## amorphous Si3N4 with 4.3 F and 4.3 NH per nm², surface N atom (bonded to 3 Si; 2.1 Å below the surface's top heavy atom; one of 11 alike)
r²SCAN+rVV10 results
remark: one small patch, and a learned potential made the glass; the surface is metastable, as it has a lower form
shortest N–Si bond: 1.73 Å
largest bond length d(N–Si): 1.74 Å